DFT results

We ran r2SCAN+rVV10 on a hydroxylated tetragonal SrTiO$_3$(001) surface with SrO termination in reconstructed form, carrying OH that bridge two Sr and lattice OH, after 1.7 OH per nm² were exchanged for Br (lateral cell area of 1.21 nm²) and found that its vacuum level offset between the modified and unmodified surfaces (modified minus unmodified), referenced to the bulk-like region of the slab is 1.61 eV.

When a restructured amorphous SiO$_2$ surface bearing free OH groups following uptake of 5.5 HCl per nm² (lateral cell area of 1.45 nm²) is calculated with rev-vdW-DF2//r2SCAN+rVV10 (remark: a rebuilt layer, which a real surface needn't reach; one patch of a glass that a learned potential made), the vacuum level offset between the modified and unmodified surfaces (modified minus unmodified), referenced to the bulk-like region of the slab is 0.73 eV.

We ran rev-vdW-DF2//r2SCAN+rVV10 on H-terminated Si(111) (one H per top Si atom) with 1.7 HCl per nm² adsorbed (lateral cell area of 1.15 nm²) (remark: a rebuilt layer, which a real surface needn't reach; r2SCAN+rVV10 missed its lab check on level shifts) and found that its vacuum level offset between the modified and unmodified surfaces (modified minus unmodified), referenced to the bulk-like region of the slab is 0.27 eV.